DFT results

WZrS2Te2 (P3m1) by r2SCAN+rVV10 => calculated bandgap energy 0.0 eV
MgB2GeN4 (I-42m), under 8 GPa by r2SCAN => ε(0) 11
SnNiAuPd (P3m1) by HSE06 => mean atomic volume 18 Å3/atom
Cu2YLaS4 (P-3m1), +1.5% biaxial strain parallel to (11-20) by WC => E(ε) − E(0) 3.941 meV/atom, average in-plane stress (tensile positive) 1.637 GPa